Within HSE06, Cd4Zn4S7Se (P3m1) is found to have a calculated electronic band gap of 1.77 eV.